Simulation summary

Crystal; Space group; Case; Method; Remark; Result
gaseous Rh(NO); -; name: nitrosylrhodium; B2GP-PLYP-D3(BJ)//ωB97X-D3(BJ); "not checked against measurements; spin-contaminated; this method's vertical and adiabatic electronic energies are in an impossible order, so at least one is poor"; adiabatic electron affinity EA_ad 0.42 eV
electron-impact cracking of OsO3F2 gas to OsO3F⁺ + F + 2e⁻; -; -; CCSD(T)//ωB97X-D3(BJ); "not checked against measurements; some of this molecule's thresholds have a large triples correction"; thermochemical threshold at 0 K 12.55 eV
CO2(a) → CO(a) + O(a) on the Rh(111) surface with a preadsorbed oxygen density of 9.9 atoms/nm²; -; cell cross-section 1.01 nm^2; optB88-vdW//rev-vdW-DF2; "the same calculation in rev-vdW-DF2 missed its lab check on clean surfaces' barriers; the layer rearranges into a higher form than its reference, and a lower one may exist; the search may have missed a lower arrangement of the layer"; transition-state energy relative to the separately adsorbed products 1.11 eV
an O vacancy in amorphous In-Ga-Zn oxide (In:Ga:Zn = 5:1:6); -; 162-atom sample no. 3; HSE06 + transition-state theory with r2SCAN prefactors; "a learned potential made the glass; not checked against measurements; corrected for the glass's own relaxation"; "defect diffusivity at 100 °C in charge state +2, as log10(D in cm²/s) -22.9; defect diffusivity at 200 °C in charge state +2, as log10(D in cm²/s) -18.6"
the aqueous cleavage of the Si-Cl bond of Si(SiH3)3-Cl (a cluster model of silicon after a halogen's etch) by F⁻; -; 3 further explicit waters, etchant at 1 mol/L, associative path; LC-ωPBE-D3(BJ)/SMD//B3LYP-D4; "this method missed its lab check; the change with temperature is unreliable; rough, as its top isn't a saddle"; log10(k_Eyring/s⁻¹) per bond at 80 °C with 1 mol/L etchant 6.3
diamond cubic Si; Fd-3m; Pt on Si's site next to Te on Si's site, charge +1, spin 1/2, about Cs symmetry, nucleus: Si with 4 Si at 2.35 to 2.36 Å, 5.88 Å from the atom with the most spin, mean of 2 alike; HSE; -; "∫(ρ↑ − ρ↓) dV over the atom's Voronoi cell 0.030 electrons; PAW-sphere s spin population of the atom 0.003 electrons; p-projected spin magnetization within the atom's PAW sphere 0.012 electrons; d-orbital spin population in the atom's PAW sphere 0.001 electrons"
4H-silicon carbide; -; complex formed by substitutional N on the C site and substitutional O on the C site, h and k C sites, moment 1 μB for q = 0 and 0 μB for q = -1, metastable structure for q = 0; HISS; "one charge is never the lowest (negative U); it has rearranged away from the named sites"; "mass-weighted displacement ΔQ between charge states 0 and -1 4.44 amu^½ Å; maximum displacement of any atom between the q = 0 and q = -1 geometries 0.89 Å"
AlMo3; Pm-3n, no. 223; vacancy-mediated Mg diffusion, substitutional on the Mo site, paired with V_Mo; PBEsol on r2SCAN geometries; "not checked against measurements; an upper bound; activation energies built on it missed their lab check"; "activation energy for migration in the [010] direction 3.85 eV; upper bound on the 3D migration barrier 4.14 eV; energy of the highest solute–vacancy exchange transition state above the lowest-energy solute–vacancy pair 2.47 eV"
gaseous HfCl(OH)3; -; name: chlorotrihydroxohafnium; binary-encounter-Bethe (BEB) theory on G0W0 levels//ωB97X-D3(BJ); not checked against measurements; "total cross section for ionization by electron impact at 12 eV 0.162 Å²; total cross section for ionization by electron impact at 15 eV 1.88 Å²; total cross section for ionization by electron impact at 20 eV 4.86 Å²; total cross section for ionization by electron impact at 30 eV 9.02 Å²; total cross section for ionization by electron impact at 50 eV 12.7 Å²; total cross section for ionization by electron impact at 70 eV 13.7 Å²"
ferroelectric orthorhombic hafnia; -; complex formed by substitutional Al on the Hf site and substitutional Ti on the Hf site, lowest-energy configuration for each charge state; DD-r2SCAN; "the pair may not be bound; the supercell may bias an open shell's anisotropy; not checked against measurements"; "lowest of the three principal elastic dipole components, charge -3, Fermi level pinned to the VBM (positive = lattice dilation) -0.6 eV; intermediate principal value of the elastic dipole tensor (positive = expansive) for charge state -3, Fermi level at the VBM 3.6 eV; largest principal value of the elastic dipole tensor in charge state -3 with the Fermi level at the VBM (positive for lattice expansion) 13.4 eV"
adlayer of iPr-amd on Al-terminated Ni2Al3(10-11); -; 1.93 nm² cell, iPr-amd: N,N'-diisopropylacetamidinate; optB88-vdW//rev-vdW-DF2; "not checked against measurements; a forced packing, past saturation"; E_f/adsorbate (mean) at 2.6 per nm², gas references CH4, NH3 and H2 5.55 eV
monoclinic zirconium dioxide; -; complex formed by substitutional Cl on the O site and a vacancy on the O sublattice, charge -1, on the O site with 3 Zr at 2.05 to 2.16 Å, atom: Cl with 5 Zr at 2.43 to 3.30 Å and 8 O at 2.71 to 3.08 Å, part of the defect; r²SCAN; -; Cl Bader charge q (ground state) -0.77 e
scandium trialuminide; Pm-3m, no. 221; complex formed by C at an interstitial site and a vacancy on the Sc sublattice; r²SCAN; probably only metastable against splitting into two defects; "point-defect relaxation volume from a 216-site supercell calculation -1.3 Å^3; minimum interatomic distance between the defect atom and Al 1.98 Å; C defect to vacant-site-center distance 1.93 Å; Bader charge on the C point-defect atom -3.19 e"
α-gallium(III) nitride; -; complex formed by substitutional As on the N site and substitutional Ca on the Ga site, charge 0, spin 1/2, about C3v symmetry, nucleus: Ga with 4 N at 1.92 to 2.02 Å, 5.06 Å from the atom with the most spin, mean of 3 alike; DD-PBE0 on HSE06 geometries; -; "⁶⁹Ga quadrupole coupling constant 16.0 MHz; ∫(ρ↑ − ρ↓) dV over the atom's Voronoi cell 0.001 electrons"
amorphous indium gallium zinc oxide with an atomic ratio of In:Ga:Zn = 5:1:3; -; "In atom (bonded to 5 O; 3.29 Å from the defect) at interstitial H (charge -1; as a hydroxyl; nearest metals Zn at 2.6 Å, Zn at 2.6 Å, In at 2.6 Å, In at 2.6 Å and Ga at 2.7 Å)"; LAK on r2SCAN geometries; "such values missed their lab check, which had only other elements; a learned potential made the glass; metals trap two of the electrons, and in HSE06 such forms are almost never as stable as charge +1; includes a lasting rearrangement of the glass"; ¹¹⁵In quadrupolar coupling constant C_Q 140 MHz
Ga-Zn-O in the amorphous phase (Ga:Zn at. ratio 1:5); -; "O atom (bonded to 1 Ga and 2 Zn; 1.50 Å from the defect) at interstitial H (charge -1; as a hydroxyl; nearest metals Zn at 2.5 Å, Zn at 2.5 Å, Zn at 2.6 Å, Zn at 2.6 Å and Zn at 2.9 Å)"; r²SCAN; "not checked against measurements; a learned potential made the glass; it may ionize in a larger cell; metals trap two of the electrons, and in HSE06 such forms are almost never as stable as charge +1; includes a lasting rearrangement of the glass; without the cell's charged background, about 0.2 eV higher per unit of positive charge; with the core hole its sign may differ"; "initial-state O 1s core-level binding energy shift relative to the O average in the defect-free film 0.02 eV; initial-state O 1s core-level shift (CLS) from the same atom's binding energy in the pristine structure 0.27 eV"
Ga-Zn-O in the amorphous phase (Ga:Zn at. ratio 1:2); -; "O atom (neighbours Zn at 1.84 Å (which has 3 O), Zn at 1.98 Å (4 O), Zn at 2.00 Å (4 O), Zn at 2.02 Å (4 O); 3.3 Å from the defect) at an O vacancy (charge +2; the missing O was bonded to 4 Zn; nearest metals Zn at 2.4 Å, Zn at 2.5 Å, Zn at 2.7 Å, Zn at 2.8 Å and Zn at 3.2 Å)"; r2SCAN ΔSCF; "not checked against measurements; a learned potential made the glass; without the cell's charged background, about 0.2 eV higher per unit of positive charge"; O 1s chemical shift in binding energy, referenced to the average of all O sites in the defect-free film 0.48 eV
amorphous indium gallium zinc oxide with an atomic ratio of In:Ga:Zn = 1:3:2; -; "Ga atom (neighbours O at 1.88, 1.90, 1.98, 1.99 and 2.08 Å; nearest metal Ga at 2.95 Å; 2.54 Å from the defect) at interstitial H (charge +1; as a hydroxyl; nearest metals Ga at 2.5 Å, Ga at 2.5 Å, Ga at 3.3 Å, Zn at 3.4 Å and Ga at 3.5 Å)"; r²SCAN; "not checked against measurements; a learned potential made the glass; without the cell's charged background, about 0.2 eV higher per unit of positive charge; with the core hole its sign may differ"; "initial-state Ga 1s core-level binding energy shift relative to the Ga average in the defect-free film 0.76 eV; initial-state Ga 1s core-level shift (CLS) from the same atom's binding energy in the pristine structure 0.57 eV"
zirconium orthosilicate; I4_1/amd, no. 141; interstitial Cu diffusion, path: the lowest for long-range travel along one line, charge +2; GGA-PBEsol; "the supercell may bias an open shell's anisotropy; not checked against measurements"; "lowest eigenvalue of the saddle-point elastic dipole tensor relative to the orientation-averaged ground state (positive for lattice expansion) -0.8 eV; intermediate principal value of the saddle-point elastic dipole tensor relative to the orientation-averaged ground state (positive = expansive) 1.4 eV; ΔP_max, largest principal elastic dipole of the transition state after subtracting the orientation-averaged ground-state dipole (positive for dilatation of the crystal) 1.5 eV"
germanium-I; -; substitutional Y, expt. lattice, charge state 0, total spin 1/2, point group ≈ C3v; DD-PBE0 on HSE06 geometries; "this charge is never the stable one; probably depends on the cell's size; sensitive to the k-mesh"; "spin population summed over all Ge atoms 0.99 electrons; spin population summed over all Y atoms 0.01 electrons"
amorphous indium gallium zinc oxide with an atomic ratio of In:Ga:Zn = 2:2:1; -; mean spectrum of 8 random O atoms, non-defective cell, melt-quench realization 7, spectrum broadened by 1 eV, photon energies calibrated using the experimental ZnO peak; LAK with a full core hole on r2SCAN geometries; "such values missed their lab check; a learned potential made the glass"; "oxygen K-edge XAS onset (0.25 Mb cross-section threshold) 532.14 eV; center of mass of the O K-edge XAS spectrum between 528 and 548 eV 538.56 eV; O K-edge XAS peak position (1st of 2 peaks) 534.4 eV; energy of the 2nd of 2 maxima in the oxygen K-edge X-ray absorption spectrum 537.1 eV"
the reactant complex of the gas-phase ligand exchange AlH(C2H5)2 + AlH3 → AlH2(C2H5) + AlH2(C2H5); -; singlet; ωB97X-D3(BJ); -; "Al–C distance (bond broken in the reaction) 1.95 Å; Mayer bond order (MBO) of the Al–C bond cleaved during the reaction 1.05; Al–H distance (bond broken in the reaction) 1.72 Å; Mayer bond order (MBO) of the Al–H bond cleaved during the reaction 0.50; Al–H separation for the bond created by the reaction 1.76 Å; Mayer bond order of the Al–H bond formed in the reaction 0.44"
HfSiO4; I41/amd; Ti on Hf's site next to a vacancy of O, charge +1, spin 1/2, about Cs symmetry, nucleus: Hf with 8 O at 2.11 to 2.27 Å, 3.62 Å from the atom with the most spin; HSE; "hardly checked against measurements for such a metal; the isotropic part lacks core polarization"; "smallest-magnitude principal value of the ¹⁷⁷Hf hyperfine tensor 7.90 MHz; intermediate-magnitude principal value of the ¹⁷⁷Hf hyperfine tensor 8.07 MHz; largest-magnitude principal value of the ¹⁷⁷Hf hyperfine tensor 9.25 MHz"
interface-adjacent O interstitial in the Al2O3/GaN(0001) heterostructure; -; 2.2 Å into the GaN from interface 1, the Ga face, (0001), of GaN against Al2O3, bonded to 4 Ga at charge +2, bonded to 3 Ga at charge -2; HISS; "one site in one model; not converged with the cell's size; the same calculation in HSE06 missed its lab check"; effective correlation energy U (negative for negative-U behavior), charge state -1 -1.46 eV